Calculated properties

V2GeN in P6_3/mmc, no. 194 / HSE06 / C33: 303.0 GPa / C44: 128.6 GPa / Poisson's ratio (Voigt–Reuss–Hill average): 0.317 / longitudinal sound velocity vl (polycrystalline): 6.664 km/s / polycrystalline shear wave velocity: 3.447 km/s / Debye temperature from elastic constants: 510.5 K
Al3Ga2As5 in R3m / PBEsol / conduction-band effective mass: 0.07 mₑ
LaRh2Pt3 in Cmmm / HSE06 / formation energy from the elements: -0.72 eV atom⁻¹
Cu2CdGeSeTe3 in Cm, no. 8, (001) plane strained biaxially by +1.5% / r2SCAN (remark: without LO-TO splitting) / highest-frequency Γ mode without LO–TO splitting: 231 cm⁻¹
Sr2CN2I2 in C2/m, no. 12 / PBEsol / lowest optical-branch frequency at the BZ center (negative for an imaginary mode): 51.49 cm⁻¹
In3B2P2Sb3 in R3m, no. 160 / PET-OMAD-S (machine-learned potential) / lowest optical-branch frequency at the BZ center (negative for an imaginary mode): 24.61 cm⁻¹
Hg4SSe3 in R-3m, no. 166 / PBEsol (remark: doubtful) / density of states within about 0.2 eV of the Fermi energy: 0.469 states/eV per atom
tetragonal perovskite SrNbO3 in I4/mcm, no. 140 / PBEsol / formation energy from the elements: -2.95 eV atom⁻¹
Zr2SnS2Se4 in P3m1, no. 156, uniaxial strain ε = +2.4% along [11-20] / HSE06+D3(BJ) / computed minimum vertical band gap: 1.497 eV / strain energy per atom: 4.805 meV atom⁻¹ / σ (uniaxial, tension positive): 2.749 GPa
CsK2RbAu2P2 in Pm, no. 6 / r2SCAN / volume: 30.9 Å3/atom
SbOCl2Br in C2/m, no. 12 / rVV10 / lowest optical-branch frequency at the BZ center (negative for an imaginary mode): 34.97 cm⁻¹
PbZnSe2 in Cm, no. 8 / WC / formation energy from the elements: -0.44 eV atom⁻¹
Pd3GeSi2 in P4/mmm, no. 123 / PBEsol / density of states within about 0.2 eV of the Fermi energy: 0.398 states/eV per atom / direction-averaged ωp: 6.122 eV / ab-plane unscreened plasma frequency: 6.346 eV / intraband plasma energy for polarisation parallel to the c axis: 5.647 eV / directionally averaged resistivity–mean free path product: 10.31 10⁻¹⁶ Ω m² / in-plane ρ0 × λ (⊥ c): 9.598 10⁻¹⁶ Ω m²
MnAl in Pm-3m, no. 221 / r2SCAN+SOC / magnetic moment: 1.66 μB per atom
TlIn3H4S4 in P1, no. 1 / LDA (remark: doubtful: it includes the strain energy of another functional's geometry) / energy relative to the composition-weighted average of InHS and TlHS in their P-1 forms: -3.704 meV atom⁻¹
Nb3W5 in P4/mmm, no. 123 / MACE-MPA-0 (machine-learned potential) / volume: 16.8 Å3/atom